Crystal  Case  Functional  Remark  Result
atomic N adsorbed on α-cristobalite SiO2(101) with 4.9 single silanols per nm²  adsorbate loading of 0.61 per nm²  ωB97M-V//r²SCAN+rVV10  the same calculation in r2SCAN+rVV10 missed its lab check; at best metastable, as a reacted form is lower in r2SCAN+rVV10; a bond of the surface opens  energy of adsorption, negative when adsorption is favorable -0.18 eV; adsorption energy with respect to 1/2 N₂(g) 4.83 eV
uncovered Mo(110) substrate  one impact of a neutral 5 eV H atom, normal incidence, aimed 0.1 Å from the topmost Mo atom, impact parameters 0.10 Å to top-layer Mo and 1.47 Å to Mo lying 2.1 Å below the top, slab temperature 0 K, depth measured from the topmost host atom (negative above it)  r²SCAN molecular dynamics  one trajectory, not a mean; leaves out the loss to the electrons, which may be larger  projectile nearest-neighbour distance after 10.5 fs 2.53 Å
the gas-phase reaction MoO2Cl2(thf) → MoO2Cl2 + THF  thf: tetrahydrofuran  a collision-limit estimate on r²SCAN-D4//PBE0-D3(BJ)  not checked against measurements; at the collision or kT/h limit  log10 k∞ (s⁻¹), upper bound, 200 °C 13.0; log10 k∞ (s⁻¹), upper bound, 300 °C 13.1
SiI₃OH on the Mo/Si-terminated (110) surface of tetragonal MoSi₂  -  detailed balance with unit sticking on RPBE//rev-vdW-DF2  the same calculation in rev-vdW-DF2 missed its lab check on binding energies  log10 k_des(200 °C) in s⁻¹ 4.7; log10 k_des(300 °C) in s⁻¹ 6.9; log10 k_des(400 °C) in s⁻¹ 8.5
cubic Sc₂O₃  B_O  DFT-HSE06  this charge state isn't settled  dNN(B–O) at q = +2 1.39 Å; boron displacement from the lattice site in the +2 charge state 2.13 Å; dNN(B–O) at q = 0 1.46 Å; boron displacement from the lattice site in the 0 charge state 1.39 Å; dNN(B–O) at q = -1 1.55 Å; boron displacement from the lattice site in the -1 charge state 1.42 Å
a-TiO₂ (4.1 OH/nm²)  reaction [C2H3O2]* + MoCl5 → Cl* + [C2H3O2]MoCl4* at a full inhibitor layer of acetic acid (bound by AcOH + OH* → C2H3O2* + H2O; 4.1 per nm²), less one molecule per cell,, in-plane cell area 1.46 nm²  rev-vdW-DF2//r²SCAN+rVV10  not checked against measurements; an unconfirmed saddle; one patch of a glass that a learned potential made; other bonds change too  energy of the transition state with respect to the separated reactants -0.04 eV; surface reaction barrier starting from the adsorbed state 0.99 eV
aqueous conversion of [ScF(H2O)5]²⁺ (octahedral, singlet) to [ScF(H2O)7]²⁺ (dodecahedral, singlet)  water gained or lost referenced to the liquid  ωB97M-V/SMD//B3LYP-D4 with no outer waters  not checked against measurements  standard ΔG at 25 °C 29.1 kJ/mol
bilayer of a-Al₂O₃ on top of a-InGaZnO₄  O atom (bonded to 3 Al at 1.77 to 1.87 Å; 4.3 Å from the defect's centre; 4.6 Å into the amorphous Al2O3 from the interface) at an O vacancy (charge 0; 0.4 Å into the amorphous Al2O3 from the interface) in a stack  DFT-HSE06  one small model of the interface; includes a wider rearrangement of the stack  q_IAO(O) in the ground state -0.90 e
pristine monoclinic HfO₂(1̄11)  etch step *Hf + *OH + HCl(g) → *Hf-Cl + H2O(g) (HCl turning OH into H2O; once the site has reacted with 1 HCl), 1.31 nm² slab cell  rev-vdW-DF2//r²SCAN+rVV10  not checked against measurements; a barrierless path may exist  E(TS) − E(adsorbed state) 0.12 eV; ETS − E_separated reactants -0.33 eV; energy barrier of the back reaction from the adsorbed products 0.40 eV
neutral Ti atom interacting with a neutral Fe atom in vacuum  state: lowest found, energy reference: free atoms  scalar-relativistic r²SCAN  not checked against measurements  pair potential V(r) at r = 0.2 Å 10646.8 eV; pair potential V(r) at r = 0.25 Å 6530.4 eV; pair potential V(r) at r = 0.3 Å 4177.8 eV; pair potential V(r) at r = 0.35 Å 2801.4 eV; pair potential V(r) at r = 0.4 Å 1967.0 eV; pair potential V(r) at r = 0.45 Å 1434.3 eV
gas-phase dissociative electron attachment e⁻ + Ru(PhEt)(chd) → Ru(PhEt)⁻ + chd  PhEt: ethylbenzene, chd: 1,3-cyclohexadiene  B2GP-PLYP-D3(BJ)//ωB97X-D3(BJ)  not checked against measurements  thermodynamic threshold (T = 0 K) 3.62 eV
gas-phase dissociation GaMe2(NMe3) → GaMe(NMe3) + CH3  -  r²SCAN-D4//ωB97X-D3(BJ)  not checked against measurements  BDE at 0 K 1.69 eV